Computed values

ferruccite (sodium tetrafluoroborate), (100) surface plane, 10.2 Å thick film / DFT (PBEsol) / surface energy γ 0.10 J/m²
(100) Rb5H3Cl2 surface [C2/m, no. 12], 6.2 Å thick film / hybrid DFT (HSE06) / surface energy γ 0.27 J/m²
(010) RuNi5Al6 surface [Cmmm, no. 65], 12.3 Å thick film / DFT-LDA (remark: doubtful: it includes the strain energy of another functional's geometry) / surface energy γ 2.14 J/m²
(001) PdAu2Al6 surface [Immm, no. 71], 12.6 Å thick film / optB86b-vdW (remark: doubtful: it includes the strain energy of another functional's geometry) / surface energy γ 1.35 J/m²
(11-20) ZrTa3Al2C2 surface [P3m1, no. 156], 4.7 Å thick film / MACE-MPA-0 (machine-learned potential) / surface energy γ 2.42 J/m²
(001) Ti3Ni2Si4 surface [C2/m, no. 12], 13.6 Å thick film / hybrid DFT (HSE06) (remark: doubtful: it includes the strain energy of another functional's geometry) / surface energy γ 1.77 J/m²
Ta2MoCo9 [P-3m1], (0001) surface, 6.2 Å film / r2SCAN+rVV10 / surface energy γ 2.96 J/m²
(010) SrYAgSTe2 surface [Cmcm, no. 63], 21.4 Å thick film / r2SCAN+D3(BJ) (remark: doubtful: it includes the strain energy of another functional's geometry) / surface energy γ 0.72 J/m²